SnInAgTe4 (I-4, No. 82) was studied in SCAN+rVV10, where its hole effective mass m_h* harmonically averaged over directions equals 0.159 m_0.